DFT results

PW91 predicts that HfZrTi2N4 (space group Pmmm) (+1.6% equibiaxial strain in (010)) has a N(E) within ~0.2 eV of EF of 0.431 states/eV per atom.